DFT results

compound; system; theory; remark; result
amorphous SiO2 with 4.1 OH per nm²; bis(hexafluoroacetylacetonato)copper adsorbed, 2.90 nm² cell, gas at 10 Pa; transition-state theory on rev-vdW-DF2//r2SCAN+rVV10; "not checked against measurements; one patch of a glass that a learned potential made; the slab has a lower form"; log10 of the equilibrium fractional coverage by the intact molecule at 250 °C, ignoring reactions -5.1
bare W(110); "tetrakis(dimethylamido)hafnium adsorbed on a full inhibitor layer of 1-hexene (bound by BuCHCH2 → C6H11* + ½ H2; 3.4 per nm²), 1.48 nm² cell, gas at 10 Pa"; transition-state theory on rev-vdW-DF2//r2SCAN+rVV10; "not checked against measurements; with estimated vibrations"; log10 of the equilibrium fractional coverage by the intact molecule at 250 °C, ignoring reactions -8.6
Ru(0001)-(2×2)-O (0.25 ML, hcp sites); "MoO2Cl2 adsorbed on a full inhibitor layer of (dimethylamino)trimethylsilane (bound by SiMe3(NMe2) → SiC3H9* + C2H6N*; 1.1 per nm²), less one molecule per cell,, 1.76 nm² supercell, gas pressure 10 Pa"; transition-state theory on optB88-vdW//r2SCAN+rVV10; "not checked against measurements; with estimated vibrations"; log10 of the equilibrium fractional coverage by the intact molecule at 400 °C, ignoring reactions 0.0
product state of O-H* + Ru(EtCp)(NC4H4) → O-Ru(EtCp)* + pyrrole on a-Ta2O5 at 4.7 OH nm⁻²; H2 adsorbed, 1.27 nm² supercell, gas pressure 10 Pa; transition-state theory on optB88-vdW//r2SCAN+rVV10; "not checked against measurements; one patch of a glass that a learned potential made; the slab has a lower form"; log10 of the equilibrium fractional coverage by the intact molecule at 250 °C, ignoring reactions -8.3
Co (0001), bare; Co(CO)3(NO) adsorbed, 0.84 nm² supercell, gas pressure 10 Pa; transition-state theory on rev-vdW-DF2//r2SCAN+rVV10; this method missed its lab check on desorption; log10 of the equilibrium fractional coverage by the intact molecule at 250 °C, ignoring reactions 0.0
amorphous HfO2 surface bearing 6.7 OH groups per nm²; "HfCl4 adsorbed on a full inhibitor layer of butyl(dimethylamino)dimethylsilane (bound by SiMe2(nBu)(NMe2) + H* → SiC6H15* + C2H7N; 2.5 per nm²), 1.19 nm² supercell, gas pressure 10 Pa"; transition-state theory on ωB97M-V//r2SCAN+rVV10; "not checked against measurements; one patch of a glass that a learned potential made; with estimated vibrations"; log10 of the equilibrium fractional coverage by the intact molecule at 250 °C, ignoring reactions -8.1
amorphous MoO3 with 4.1 OH per nm² (a model of molybdenum's native oxide), carrying the product of O-H* + Ru(acac)2(CO)2 → O-Ru(acac)(CO)2* + Hacac; H2 adsorbed, 1.46 nm² supercell, gas pressure 10 Pa; transition-state theory on HSE06-D3(BJ)//r2SCAN+rVV10; "not checked against measurements; one patch of a glass that a learned potential made; the precursor's own reaction is doubtful"; log10 of the equilibrium fractional coverage by the intact molecule at 250 °C, ignoring reactions -7.6
Cu (111), bare; "H2O adsorbed on a full inhibitor layer of 1,3-dimethylimidazol-2-ylidene (bound by IMe → C5H7N2* + ½ H2; 3.4 per nm²), 1.48 nm² supercell, gas pressure 10 Pa"; transition-state theory on optB88-vdW//r2SCAN+rVV10; r2SCAN+rVV10 missed its lab check on layers' densities and losses; log10 of the equilibrium fractional coverage by the intact molecule at 250 °C, ignoring reactions -6.6
H-covered Si0.5Ge0.5(100)-(2×1) in which both atoms of every dimer carry one H each; tricarbonyl(2,3-dimethylbutadiene)ruthenium adsorbed, 1.22 nm² supercell, gas pressure 10 Pa; transition-state theory on ωB97M-V//r2SCAN+rVV10; "not checked against measurements; one random arrangement of the alloy"; log10 of the equilibrium fractional coverage by the intact molecule at 250 °C, ignoring reactions -8.0
wurtzite CoO(0001) with 5.7 bridging OH per nm² (a model of cobalt's native oxide); "tricarbonyl(trimethylenemethane)ruthenium adsorbed on a full inhibitor layer of butylphosphonic acid (bound by BuPO3H2 → PC4H10O3* + H*; 2.8 per nm²), less one molecule per cell,, 1.40 nm² cell, gas at 10 Pa"; transition-state theory on HSE06-D3(BJ)//r2SCAN+rVV10; "not checked against measurements; with estimated vibrations"; log10 of the equilibrium fractional coverage by the intact molecule at 250 °C, ignoring reactions -5.0
Mo (110), bare; "MoO2Cl2 adsorbed on a full inhibitor layer of benzenethiol (bound by PhSH → C6H5S* + ½ H2; 2.0 per nm²), 1.54 nm² supercell, gas pressure 10 Pa"; transition-state theory on rev-vdW-DF2//r2SCAN+rVV10; "not checked against measurements; the inhibitors move aside, over an unknown barrier; with estimated vibrations"; log10 of the equilibrium fractional coverage by the intact molecule at 400 °C, ignoring reactions -0.4
Si(100)-(2×1), with one H on each dimer atom, carrying the product of MoOCl4 → MoOCl3* + Cl* (opening one of the surface's Si-Si bonds); H2 adsorbed, 1.18 nm² cell, gas at 10 Pa; transition-state theory on r2SCAN+rVV10; "not checked against measurements; the precursor's own reaction is doubtful"; log10 of the equilibrium fractional coverage by the intact molecule at 250 °C, ignoring reactions -7.8